Calculated properties

hexagonal ordered AlSe<sub>0.5</sub>S<sub>0.5</sub> in P-6m2, #187 by PBE+D4 → bulk modulus 33 GPa
Mg3GaN in Pm-3m by RPBE → bulk modulus 68 GPa
rhombohedral InBNP in R3m, #160 by GGA-PBEsol → bulk modulus 136 GPa
hexagonal ZrSiC<sub>2</sub> in P6<sub>3</sub>mc, #186 by PET-OMAD-S (machine-learned potential) → bulk modulus 160 GPa